Calculated properties

[r2SCAN, with a whole hole] behierite (tantalum orthoborate), element: B, hole: whole: B K-edge E_0 (first inflection, FCH) = 194.8 eV, photon energy of the first B K-edge NEXAFS peak (FCH) = 195.4 eV, absorption cross-section at the first B K-edge peak with a full core hole = 4.627 Mb, position of the boron K-edge absorption maximum in the full core-hole (FCH) approximation = 199.2 eV